DFT results

1. tetragonal In2GaTe2S (space group P4mm, No. 99), external pressure of 1 GPa: r2SCAN+D3(BJ) density of states within about 0.2 eV of the Fermi energy 0.360 states/eV per atom
2. tetragonal Sr2Fe2OSe2F2 (space group I4/mmm, No. 139), NM calculation: BEEF-vdW density of states within about 0.2 eV of the Fermi energy 1.151 states/eV per atom